Simulation summary

With r²SCAN+rVV10, we obtain for an Al atom (in C2H4Al; bonded to 2 C, and to 2 O of the surface) of the adsorbed product of the step O-AlEt2* → O-Al(CH2CH2)* + C2H6 (earlier: AlEt3 monomer binds at O-H and loses Et as C2H6) on OH-terminated α-cristobalite SiO$_2$(101) bearing 4.9 single Si–OH groups per square nanometer (surface concentration Γ = 0.61 nm⁻²) (remark: the product may have lower forms) a smallest bonded Al–C distance of 1.89 Å, an Al-C bond length (max) of 1.93 Å, a minimum adsorbate–substrate bond length d(Al–O) of 1.71 Å, a maximum Al–O bond distance to the substrate of 1.95 Å and a height relative to the topmost heavy atom of the surface before adsorption of 0.8 Å.